| Compound | Symmetry | Case | Functional | Remark | Surface energy γ [J m⁻²] |
|---|---|---|---|---|---|
| Hf5Ga | Cmmm, #65 | (0 1 0) surface, thickness t = 13.1 Å | r²SCAN | - | 2.07 |
| perovskite SrIrO3 | - | (1 0 0) surface, thickness t = 8.4 Å | r2SCAN+SOC | doubtful: it includes the strain energy of another functional's geometry | 1.43 |
| Zr6Ti12O | R-3m, #166 | (11-20) surface, thickness t = 9.0 Å | MACE-MPA-0 (machine-learned potential) | - | 1.69 |
| Na2CrO4 | I-42m, #121 | (1 0 0) surface, thickness t = 11.0 Å | optPBE-vdW | doubtful: it includes the strain energy of another functional's geometry | 0.39 |